Calculated properties

formula  symmetry  system  method  remark  result
(2×1)-reconstructed Si(100) surface with one Si–OH and one Si–H per dimer, all Si–OH on the same side of the row  -  surface Si atom (bonded to 3 Si, and to Si of the adsorbate; 1.5 Å below the adsorbate-free surface's top heavy atom) beside reacted Si2H6 (split into SiH3 (on Si) and H4OSi (with OH from the slab, with no bond to the surface)), θ = 0.85 nm⁻²  r2SCAN on r2SCAN+rVV10 geometries  other products may be lower  net Bader charge of the silicon atom in the ground state -0.05 e; final-state Bader charge of Si, including the core-hole charge -1.50 e
monoclinic HfO2  P21/c  interstitial C, net spin 1 μB at charge -3 and 0 μB at charge -4, in a metastable form at charge -4  HISS  one charge is never the lowest (negative U); the same atoms are lower as another defect; the host also self-traps holes; such values missed their lab check  FWHM at 0 K of the luminescence from hole capture by a centre of charge -4 0.44 eV
gaseous Ta(NH2)4⁻  -  singlet, anion of: tetraamidotantalum  ωB97X-D3(BJ)  the ion is at best metastable  center–ligand internuclear distance R(Ta–N) 2.061 angstrom; minimum N-Ta-N angle 90 deg; largest ∠N–Ta–N 180 deg
reaction Mo(PF3)6* → Mo(PF3)5* + PF3* on Si-terminated tetragonal MoSi2(112) precovered with 15.7 Si per nm²  -  slab cell with a surface area of 1.65 nm²  RPBE//rev-vdW-DF2  the surface itself rearranges; the layer rearranges into a lower form than its reference; the search may have missed a lower arrangement of the layer; the layer is metastable  activation barrier relative to the adsorbed reactant 1.48 eV; Ea,rev (from separately adsorbed products) 1.14 eV; apparent activation energy relative to the gas-phase reactant 1.24 eV